Simulation summary

Task: estimate the DFT (r2SCAN) result for Co substituting for Ru at the Σ5 (210)[001] symmetric tilt grain boundary in CsCl-type RuAl (0.84 solute atoms per nm²).
Answer: shortest Co-Al distance 2.38 Å, shortest Co-Ru distance 2.50 Å, expansion normal to the boundary, relative to the clean one -0.03 Å and magnetic moment of the Co solute 2.01 μB